Computed values

Br<sub>6</sub>MnV<sub>2</sub> (C2/m, No. 12) / r2SCAN+rVV10 (remark: not the ground state; doubtful) / m<sub>e</sub>* 1.60 m₀
Al<sub>2</sub>MgS<sub>2</sub>Se<sub>2</sub> (P1, No. 1) / DFT (r2SCAN) / m<sub>e</sub>* 0.48 m₀
H<sub>2</sub>Sr<sub>2</sub>Te (I4/mmm, No. 139) / DFT-PBEsol (remark: doubtful) / m<sub>e</sub>* 0.37 m₀
CsK2I2Br (Cmmm) / DFT-PBEsol / m<sub>e</sub>* 0.36 m₀
NaAg2Cl3 (I4/mmm) / MS1 / m<sub>e</sub>* 0.34 m₀
F<sub>8</sub>Li<sub>2</sub>LuY (I-4, No. 82) / DFT-PBEsol / m<sub>e</sub>* 0.58 m₀
Ga<sub>2</sub>InSeTe<sub>2</sub> (Cm, No. 8), sheet, number of layers: 1 / optB88-vdW / m<sub>e</sub>* 0.31 m₀
Ba<sub>2</sub>S<sub>3</sub>Sr (Immm, No. 71) / HSEsol+SOC (remark: doubtful) / m<sub>e</sub>* 0.42 m₀
B<sub>2</sub>GaP<sub>3</sub> (Imm2, No. 44) / N12 / m<sub>e</sub>* 0.34 m₀
In<sub>4</sub>SSe<sub>3</sub> (Pm, No. 6) / DFT (LDA) / m<sub>e</sub>* 0.08 m₀
GeN<sub>2</sub>Sr (P2<sub>1</sub>/c, No. 14) / DFT-PBEsol / m<sub>e</sub>* 0.30 m₀
GaAlBAs3 (Cm) / HLE17 / m<sub>e</sub>* 0.28 m₀
InS<sub>3</sub>Sb (C2/m, No. 12), sheet, number of layers: 1 / HISS (remark: doubtful: the result may have an error that comes from the set-up or the analysis) / m<sub>e</sub>* 0.33 m₀
AuNSr<sub>2</sub> (R-3m, No. 166) / DFT (r2SCAN) (remark: doubtful) / m<sub>e</sub>* 0.24 m₀
AlGaIn3P6Sc (C2) / PBEsol+SOC / m<sub>e</sub>* 0.41 m₀
ZrSHBr (R3m) / rev-vdW-DF2 / m<sub>e</sub>* 0.84 m₀
As<sub>3</sub>Ba<sub>2</sub>Ca<sub>2</sub>PSn<sub>2</sub> (Cm, No. 8) / DFT-PBEsol (remark: doubtful) / m<sub>e</sub>* 0.59 m₀
Cl<sub>6</sub>Fr<sub>2</sub>InSc (Fm-3m, No. 225) / MS0 / m<sub>e</sub>* 1.59 m₀
CsH<sub>4</sub>PdRb (I-4m2, No. 119) / DFT (r2SCAN) / m<sub>e</sub>* 0.66 m₀
CaCuFTe (P4/nmm, No. 129) / SOGGA / m<sub>e</sub>* 0.22 m₀
ClHgTe (P-1, No. 2) / mBEEF / m<sub>e</sub>* 0.20 m₀
B<sub>2</sub>NP (P-4m2, No. 115) / TPSS / m<sub>e</sub>* 0.33 m₀
MgPb<sub>7</sub>SSe<sub>7</sub> (Cm, No. 8) / DFT (r2SCAN) / m<sub>e</sub>* 0.20 m₀
Mg4TeS3O16 (P-43m) / DFT-PBEsol / m<sub>e</sub>* 2.00 m₀
AgInSTe (I2<sub>1</sub>2<sub>1</sub>2<sub>1</sub>, No. 24) / DFT-PBEsol (remark: doubtful: the gap is so narrow that the bands may be inverted) / m<sub>e</sub>* 0.04 m₀
In<sub>2</sub>NbO<sub>8</sub>V (I-4, No. 82) / SCAN (remark: doubtful) / m<sub>e</sub>* 1.70 m₀
RbNaCdO2 (C2/c) / DFT-PBEsol / m<sub>e</sub>* 0.30 m₀
I<sub>6</sub>InLu (C2, No. 5) / HSE06+D3 (remark: doubtful) / m<sub>e</sub>* 1.39 m₀
BaMg<sub>2</sub>NO<sub>8</sub>P (P3, No. 143) / DFT (r2SCAN) / m<sub>e</sub>* 0.53 m₀
Cs2KRbTe4Se2 (Cm) / SCAN / m<sub>e</sub>* 0.47 m₀
As<sub>4</sub>Hf<sub>2</sub>Ni<sub>2</sub>Pd<sub>2</sub>Zr (Fmm2, No. 42) / r2SCAN+rVV10 / m<sub>e</sub>* 0.88 m₀
Ca<sub>6</sub>Cl<sub>6</sub>OS<sub>2</sub> (P-31m, No. 162) / PBEsol+D3 / m<sub>e</sub>* 0.68 m₀